{"compound": "dissociation of adsorbed Ru(1,3-cyclohexadiene)(CO)₃ into Ru(cyclo[CH₂CHCHCHCHCH])(CO)₃* and H* over Ru(0001) at a precoverage of 3.8 CO per nm²", "system": "1.59 nm² cell, chd: 1,3-cyclohexadiene", "method": "harmonic transition-state theory on optB88-vdW//rev-vdW-DF2", "remark": "the same calculation in rev-vdW-DF2 missed its lab check on clean surfaces' barriers; may be too fast, as any rise to the separated fragments isn't counted", "log10 of the forward rate constant in s⁻¹ at 200 °C": 4.5, "log10 of the forward rate constant in s⁻¹ at 300 °C": 6.2, "log10 of the forward rate constant in s⁻¹ at 400 °C": 7.4, "log10 of the probability of reaction per impinging gas molecule at 300 °C, provided the layer does not block it": 0.0}